First-principles data

Within RPBE//rev-vdW-DF2, the NH3(ads) layer on ScSi(010) (Sc/Si-term., c < a < b) (slab area 1.16 × 10⁻¹⁴ cm² per cell) (remark: not checked against measurements; the program warned about an electronic state) is found to have a mean adsorption energy per adsorbate (negative if bound) (5.2 per nm²) of -0.58 eV, a mean adsorption energy per adsorbate (negative if bound) (6.9 per nm²) of -0.51 eV and a mean adsorption energy per adsorbate (negative if bound) (7.7 per nm²) of -0.37 eV.
gaseous Y(EtCp)2⁺ (singlet, rearranged, cation of: bis(ethylcyclopentadienyl)yttrium) was studied in ωB97X-D3(BJ), where its shortest Y-C distance equals 2.513 Å.
adsorption of MoO2Cl2 on bare hexagonal La2O3(0001) (adsorbed as the whole molecule, 0.83 per square nanometre) was studied in RPBE-D3//r2SCAN+rVV10 (remark: not checked against measurements), where its adsorption energy (negative if bound) equals -1.90 eV.
The ligand transfer F* + SiCl3(CH3) → Cl* + SiFCl2(CH3), which hands Cl to a top Hf atom (originally bonded to 5 F and 3 O) on fluorinated monoclinic HfO2(-111), with 18.3 F per nm² (1.31 nm² cell) was studied in ωB97M-V//r2SCAN+rVV10 (remark: not checked against measurements; the starting site has a lower form; the surface is metastable, as it has a lower form), where its adsorption energy before reaction (negative if bound) equals -0.54 eV, its reaction energy (from the separated reactants to the adsorbed products, before desorption) equals -0.38 eV and its reaction energy (from the separated reactants to the separated products, in the surface's lowest form found) equals -0.12 eV.
Within G0W0@r2SCAN + r2SCAN relaxation energies, Pb on C's site in C (Fd-3m) (remark: spin-orbit coupling matters here, and is left out; not converged with the cell's size; the host's gap may be too narrow; not checked against measurements) is found to have a transition level above valence band (+1/0) of 0.44 eV.
Within a collision-limit estimate on CCSD(T)//PBE0-D3(BJ) with Lindemann falloff, the gas-phase reaction HN(CH3)2 → CH3NHCH2 + H (remark: not checked against measurements) is found to have a log10 of an upper bound on the rate constant in s⁻¹ (300 °C, in 100 Pa of N2) of -17.9.
A C atom (in C9H24HfN3; bonded to 3 H and N; C-N 1.46 Å; one of 2 alike) of the adsorbed product of the step O-H* + Hf(NEtMe)4 → O-Hf(NEtMe)3* + HNEtMe on hydroxylated cubic bixbyite In2O3(111) (3.4 bridging OH/nm²) (surface concentration Γ = 0.56 nm⁻²) was studied in PBEsol ΔSCF on r2SCAN+rVV10 geometries (remark: not checked against measurements; the product may have lower forms), where its core-level C 1s binding-energy shift (relative to C bonded to 3 H and N in gaseous Hf(NEtMe)4) equals -0.90 eV.
Within G0W0@r2SCAN + r2SCAN+rVV10 relaxation energies, a molybdenum interstitial in h-boron nitride (No. 194) (remark: a lower state may be missing; less sure for a partly filled d or f shell; the host's gap may be too narrow; not converged with the cell's size; not checked against measurements) is found to have a transition level above valence band (+1/0) of 3.10 eV.